Computed values

Compound & Space group & Functional & Calculated E$_{g}$^dir [eV] \\
\hline
Na2SnTeO6 & R3 & MGGAC & 3.901 \\